| Compound | Symmetry | System | Functional | Calculated smallest valence-to-conduction band gap at the same k-point [eV] |
|---|---|---|---|---|
| TiGe₃O₈ | C2/m | +2% biaxial strain in the (010) plane | PBE | 2.023 |